DFT results

DFT-r2SCAN run on body-centered cubic strontium(111) surface, 8.1-Å-thick slab finished: WF = 2.49 eV [expt.: Sr (phase not stated): work function 2.59 eV (polycrystal, less well substantiated, thermionic)]
DFT-HSE06 run on VSiSb in P4/nmm finished: average DOS within approximately ±0.4 eV of the Fermi level = 0.155 states/eV per atom